DFT results

hybrid DFT (HSE06) predicts that the (010) surface plane of orthorhombic PdMg₂O₄ (No. 65) (outermost layer PdO₂, subsurface O, from the bulk band edges) has a VBM depth below vacuum of 8.04 eV.
DFT (r2SCAN) predicts that the (112̄0) surface plane of rhombohedral indium gallium zinc oxide (No. 160) (outermost layer ZnInGaO₄, subsurface ZnInGaO₄, from the bulk band edges) has a VBM depth below vacuum of 6.10 eV.